Computed values

Task: estimate the r2SCAN+rVV10 result for HfTi₂S₂Se₄ (P3m1, no. 156).
Answer: volume 22 A^3/atom